First-principles data

formula & system & functional & IAO partial charge of Pb [e] & IAO-based charge of coordinated L-(+)-tartrate [e] & q$_{IAO}$(H2O ligand) [e] & most positive IAO partial charge among the hydrogen atoms [e] \\
\hline
[Pb(C$_4$H$_3$O$_6$)(H$_2$O)]⁻ dissolved in water & distorted seesaw, singlet, ligand bound by 1 alcohol O, 1 alcohol OH and 1 carboxyl O, protonated at coordinated alcohol O; ligand, in any protonation state: L-tartrate & ωB97M-V/SMD//B3LYP-D4 with no outer waters & 1.28 & -2.31 & 0.03 & 0.412 \\